First-principles data

r2SCAN+rVV10 predicts that indium aluminum sulfide (InAlS2) (space group C2/c) has a net spin moment of 0.00 μB/atom.